Simulation summary

Q: What does vdW-DF-C09 give for phosphorus on the arsenic site (PAs) in tetragonal BaIr2BAs [I4mm, No. 107] (substitution level 1/5)?
A: The density of states within about 0.4 eV of the Fermi level is 0.324 states/eV per atom.

Task: estimate the MACE-MPA-0 (machine-learned potential) result for monoclinic Sr2Bi2O2Te3 [C2/m, No. 12].
Answer: bulk modulus 26 GPa

Q: What does PBEsol give for TiIrRh2 [P4/mmm]?
A: The volume is 13.8 Å³ per atom.

Task: estimate the SevenNet-l3i5+D3(BJ) (machine-learned potential) result for Rb2PtC6N6 [P-31m].
Answer: volume 23.3 Å³ per atom